According to PBE, a two-dimensional crystal of GeSb2Se2Te2 (+0.75% in-plane biaxial strain) has a me* of 0.13 m₀.

At the PBE+D3 level, CuC5N3H4S in P21, #4 (under 4 GPa pressure) (remark: doubtful) shows a me* of 2.79 m₀.

According to PBE, ordered Sn0.2Si0.8C in I-4, #82 (remark: doubtful) has a me* of 0.30 m₀.

According to PBE, CaSO4 in F-43m, #216 (-1% strain applied along the [111] axis) has a me* of 0.70 m₀.

According to RPBE, LuNbO4 in Cmmm, #65 has a me* of 0.87 m₀.

According to mBJ, InScSe3 in P63/mmc, #194 has a me* of 0.15 m₀.

According to PBE, Rb2S3 in Cmc21, #36 ((100) biaxial strain, ε = +0.5%) has a me* of 0.66 m₀.

According to PBE+D3(BJ), VOF3 in Pnc2 (+1.5% biaxial strain in the (100) plane, other dimensions held) (remark: doubtful) has a me* of 5.49 m₀.

According to LDA, ordered CdS0.5Se0.5 in I212121, #24 has a me* of 0.05 m₀.

At the PBE level, GeSiS4 in I-4 shows a me* of 0.81 m₀.

At the PBE level, ordered Na0.5Li0.5TaO3 in R32, #155 (remark: doubtful) shows a me* of 0.57 m₀.

According to PBE, ordered Ba1.5Sr0.5OBr2 in Cm, #8 has a me* of 0.37 m₀.